Simulation summary

compound, symmetry, system, theory, remark, result
AlB2-type HfB2, P6/mmm, [0001] axis strained uniaxially by +1.6%, optB88-vdW, without LO-TO splitting, highest Γ-point phonon frequency 802 cm-1
ordered InSe0.75S0.25, -, "2D slab, +2.4% in-plane biaxial strain", HSE06@PBE, doubtful, E_vac − E_VBM 6.28 eV
AlVS4, -, sheet, DFT-PBEsol, doubtful, WF 5.98 eV
HfTi2SiO8, C2/m, -, DFT-PBE, -, lattice constant a 9.060 angstrom; lattice parameter b 5.986 angstrom; c 4.619 angstrom; ρ 5.706 g/cm³; mean nearest-neighbour distance 1.882 angstrom; conventional unit cell angle β 91.07 deg
In2HfTaSi2, P-3m1, -, DFT (LDA), -, density of states within about 0.2 eV of the Fermi energy 0.505 states/eV per atom
LiCaAgAl, F-43m, -, DFT-PBEsol, -, density of states within about 0.2 eV of the Fermi energy 0.565 states/eV per atom; average vF 4.613 10⁵ m/s; Voigt–Reuss–Hill shear modulus 13.70 GPa; isotropic Young's modulus in the Voigt–Reuss–Hill (VRH) scheme 37.49 GPa; elastic modulus C11 59.99 GPa; elastic modulus C12 41.06 GPa
VTaCSi, R3m, -, DFT-PBE, -, average volume per atom 13.0 Å3/atom
Fe2CoPd, P4/mmm, "(001)-plane biaxial strain: -4.5%, cell clamped out of plane", PET-OMat-S (machine-learned potential), -, min. optical phonon freq. at Γ (imag. as negative) 136.0 cm-1